At the HSE06 hybrid DFT level, orthorhombic CaNiSi₂ (space group Cmcm, no. 63) shows a volume of 17.3 Å³/atom.
According to PET-OMat-S (machine-learned potential), orthorhombic Zr₄Co (space group Ibam, no. 72) has a volume of 20.7 Å³/atom.
At the HSE06 hybrid DFT level, tetragonal CaSnS₂ (space group P4/nmm, no. 129) shows a volume of 24.1 Å³/atom.
At the r2SCAN meta-GGA level, monoclinic SnPb₂CdTe₄ (space group P2/m, no. 10) shows a volume of 32.5 Å³/atom.
At the r2SCAN meta-GGA level, Zr2Ni2Ag (space group P4/mbm) shows a volume of 16.5 Å³/atom.
At the PET-OMat-S (machine-learned potential) level, tetragonal Sc₃VRu₄ (space group P4/mmm, no. 123) shows a volume of 15.8 Å³/atom.
According to PET-OMat-S (machine-learned potential), tetragonal YRhAu₂ (space group I4/mmm, no. 139) has a volume of 18.5 Å³/atom.
According to MACE-MPA-0 (machine-learned potential), monoclinic Rh₆CoPt₂ (space group C2/m, no. 12) has a volume of 14.2 Å³/atom.